DFT results

- WTi2SiC4 (Pm): DFT-PBEsol formation enthalpy 0.06 eV/atom
- ordered Zr0.25Ti0.75CoGe (Cm, monoclinic): DFT-HSE06 formation enthalpy -0.42 eV/atom
- Cd4Hg2SeSTe4 (C222, orthorhombic): DFT-PBEsol formation enthalpy -0.35 eV/atom
- La2Pd2In (P4/mbm, tetragonal): DFT-r2SCAN formation enthalpy -0.90 eV/atom
- LaAg2CdIn (P4/mmm): DFT-PBEsol formation enthalpy -0.24 eV/atom
- CsTlCu2Cl4 (I222, orthorhombic): vdW-DF2 (remark: doubtful: it includes the strain energy of another functional's geometry) formation enthalpy -1.28 eV/atom
- Nb2W4Mo3 (P-3m1, trigonal): BLYP (remark: doubtful: it includes the strain energy of another functional's geometry) formation enthalpy -0.03 eV/atom
- GeO2 (Pna21): WC (remark: doubtful: it includes the strain energy of another functional's geometry) formation enthalpy -1.59 eV/atom; vs lab value: GeO2 (amorphous): formation enthalpy = -128.3 kcal/mol (298 K, glass)